Compound	Theory	Remark	Result
single Cr adatom at a densely packed step edge of Ag(100)	transition-state theory on PBEsol with r²SCAN+rVV10's prefactor	the same calculation in r2SCAN+rVV10 missed its lab check on barriers	rate per path of hopping on the terrace (25 °C) 4000 s⁻¹; rate per path of hopping on the terrace (100 °C) 250000 s⁻¹; rate per path of hopping on the terrace (250 °C) 2.7e+07 s⁻¹; rate per path of hopping on the terrace (400 °C) 3.7e+08 s⁻¹
a single W adatom at a B step (with a triangular microfacet) of Ru(0001)	transition-state theory on RPBE with PBEsol's prefactor	the same calculation in r2SCAN+rVV10 missed its lab check on barriers; the adatom is metastable, as it's lower once it enters or rearranges the surface	rate per path of hopping on the terrace (25 °C) 300 s⁻¹; rate per path of hopping on the terrace (100 °C) 29000 s⁻¹; rate per path of hopping on the terrace (250 °C) 5.4e+06 s⁻¹; rate per path of hopping on the terrace (400 °C) 9.8e+07 s⁻¹
a single Pd adatom at a B step (with a triangular microfacet) of Pd(111)	transition-state theory on RPBE with PBEsol's prefactor	the same calculation in r2SCAN+rVV10 missed its lab check on barriers; the slab's magnetism may be an artefact	rate per path of hopping on the terrace (25 °C) 2.5e+10 s⁻¹; rate per path of hopping on the terrace (100 °C) 5.9e+10 s⁻¹
one adsorbed zinc atom at a step with a triangular microfacet (B type) on the (111) surface of rhodium	transition-state theory on r²SCAN+rVV10 with PBEsol's prefactor	this method missed its lab check on barriers; the slab's magnetism may be an artefact; only a scale, as the barrier is under 3 kT	rate per path of hopping on the terrace (250 °C) 1.4e+11 s⁻¹; rate per path of hopping on the terrace (400 °C) 2.5e+11 s⁻¹
single Zn adatom at a densely packed step edge of Ir(100)	transition-state theory on PBEsol with r²SCAN+rVV10's prefactor	the same calculation in r2SCAN+rVV10 missed its lab check on barriers	rate per path of hopping on the terrace (25 °C) 1.5 s⁻¹; rate per path of hopping on the terrace (100 °C) 480 s⁻¹; rate per path of hopping on the terrace (250 °C) 340000 s⁻¹; rate per path of hopping on the terrace (400 °C) 1.3e+07 s⁻¹
single Hf adatom at a densely packed step edge of Pt(100)	transition-state theory on PBEsol with r²SCAN+rVV10's prefactor	the same calculation in r2SCAN+rVV10 missed its lab check on barriers; the adatom is metastable, as it's lower once it enters or rearranges the surface	rate per path of hopping on the terrace (25 °C) 3.5e-15 s⁻¹; rate per path of hopping on the terrace (100 °C) 8.7e-10 s⁻¹; rate per path of hopping on the terrace (250 °C) 0.0012 s⁻¹; rate per path of hopping on the terrace (400 °C) 3.1 s⁻¹
one adsorbed nickel atom at a step with a triangular microfacet (B type) on the (0001) surface of hafnium	transition-state theory on r²SCAN+rVV10 with PBEsol's prefactor	this method missed its lab check on barriers; the program warned about an electronic state; the slab's magnetism may be an artefact	rate per path of hopping on the terrace (25 °C) 3.3e+09 s⁻¹; rate per path of hopping on the terrace (100 °C) 1.3e+10 s⁻¹; rate per path of hopping on the terrace (250 °C) 6e+10 s⁻¹
isolated Mg adatom at the A-type step (square microfacet) of Re(0001)	transition-state theory on r²SCAN+rVV10	this method missed its lab check on barriers	rate per path of hopping on the terrace (25 °C) 1.1e+11 s⁻¹